Formula  Space group  System  Functional  Remark  IP [eV]
TaTiO4  Cmmm  (010)-oriented surface, 3.4 Å slab  PBE  -  5.56
Al8Te4Se3S  -  sheet  LDA  doubtful  5.29